{"formula": "B20 RuGe", "sg": "P213", "case": "arsenic atom occupying a germanium lattice site (AsGe), in the growth that favours it most", "xc": "r²SCAN with HSE06 band edges", "remark": "further charges may be stable", "defect formation enthalpy with the Fermi energy at midgap [eV]": 0.44}
{"formula": "Sr2Pt2Cd", "sg": "Immm", "case": "(001) surface, ending in Sr over Pt2Cd", "xc": "DFT-r2SCAN", "change in distance of the outermost Sr atoms from the slab midplane on relaxation [Å]": -0.12}
{"formula": "Cu3AsS4", "sg": "P-43m", "case": "(110) surface, ending in CuAsS2 over Cu2S2 and, on the other side, ending in Cu2S2 over CuAsS2", "xc": "DFT-r2SCAN", "mean specific surface energy [J/m²]": 0.33, "mean direction-averaged surface stress (tensile positive) [N/m]": 0.6}
{"formula": "pyrochlore-type scandium pyrosilicate", "case": "oxygen self-interstitial (O(i))", "xc": "r²SCAN with HSE06 band edges", "remark": "further charges may be stable", "ε(0/-) − E_v [eV]": 3.00, "E_c − ε(0/-) [eV]": 2.67, "ε(-/2-) − E_v [eV]": 3.08, "E_c − ε(-/2-) [eV]": 2.59}
{"formula": "C18H14CuN8(010) slab", "sg": "P-1", "case": "N-terminated, with C (out of CH), N, H, H, C, C, H (out of CH), C, C, CNH, H, C and C beneath, from the bulk band edges", "xc": "DFT-HSE06", "ionization potential (IP) [eV]": 7.10}
{"formula": "zinc(II) oxide", "case": "oxygen self-interstitial (O(i)), in the growth that favours it most", "xc": "r²SCAN with HSE06 band edges", "remark": "further charges may be stable", "defect formation enthalpy with the Fermi energy at midgap [eV]": 2.96}
{"formula": "WMoSe4", "sg": "P-6m2", "case": "nitrogen atom occupying a selenium lattice site (NSe), site 2h at 1/3 2/3 0.13, in the growth that favours it most", "xc": "r²SCAN+rVV10 with HSE06 band edges", "defect formation enthalpy with the Fermi energy at midgap [eV]": 1.15}
{"formula": "Cd5ZnO6(131) slab", "sg": "C2/m", "case": "Cd5ZnO6-terminated, with Cd5ZnO6 beneath, from the bulk band edges", "xc": "DFT-r2SCAN", "electron affinity (EA) [eV]": 4.74}